DFT results

1. c-silicon, substitutional technetium, charge 0, spin 1/2, about D2d symmetry, nucleus: Si with 4 Si at 2.35 to 2.36 Å, 3.86 Å from the atom with the most spin, mean of 4 alike: HSE06 hybrid DFT (remark: the isotropic part lacks core polarization) ²⁹Si principal hyperfine coupling constant (smallest in magnitude) -22.2 MHz, ²⁹Si principal hyperfine coupling constant (intermediate in magnitude) -22.3 MHz, ²⁹Si A-tensor eigenvalue of greatest magnitude -30.3 MHz
2. α-quartz silicon dioxide, complex of a tin substitutional on silicon and a nitrogen substitutional on oxygen, charge 0, spin 1/2, about C1 symmetry, nucleus: Si with 3 O at 1.60 to 1.62 Å and 1 N at 1.71 Å, 1.71 Å from the atom with the most spin: HSE06 hybrid DFT (remark: the isotropic part lacks core polarization) ²⁹Si principal hyperfine coupling constant (smallest in magnitude) 36.9 MHz, ²⁹Si principal hyperfine coupling constant (intermediate in magnitude) 37.3 MHz, ²⁹Si A-tensor eigenvalue of greatest magnitude 39.3 MHz
3. beta-Si3N4 (P63/m), interstitial H, charge 0, spin 1/2, about C3h symmetry, nucleus: Si with 4 N at 1.73 to 1.74 Å, 3.96 Å from the atom with the most spin, mean of 6 alike: HSE06 hybrid DFT (remark: this charge is never the stable one; the isotropic part lacks core polarization) ²⁹Si principal hyperfine coupling constant (smallest in magnitude) 0.01 MHz, ²⁹Si principal hyperfine coupling constant (intermediate in magnitude) 0.63 MHz, ²⁹Si A-tensor eigenvalue of greatest magnitude 0.68 MHz
4. monoclinic hafnia, complex of hydrogen at an interstitial site and a silicon substitutional on hafnium, charge 0, spin 1/2, about C1 symmetry, nucleus: Si with 3 O at 1.64 to 1.67 Å, part of the defect and with the most spin: HSE06 hybrid DFT (remark: this charge is never the stable one; the isotropic part lacks core polarization) ²⁹Si principal hyperfine coupling constant (smallest in magnitude) -1047 MHz, ²⁹Si principal hyperfine coupling constant (intermediate in magnitude) -1049 MHz, ²⁹Si A-tensor eigenvalue of greatest magnitude -1216 MHz